{"compound": "substitutional N on an O site with added H near the amorphous Al₂O₃/amorphous In₃GaZn₂O₈ interface", "system": "in the amorphous In₃GaZn₂O₈, 6.9 Å away from interface 1", "method": "HSE", "remark": "one site in one model; shallow levels aren't counted; includes a wider rearrangement of the stack; a more oxidized form may be more stable; its depth differs with its charge", "stable charge state at the a-In₃GaZn₂O₈ VBM [e]": 6, "stable charge state at the CBM of amorphous In₃GaZn₂O₈ [e]": 0.00}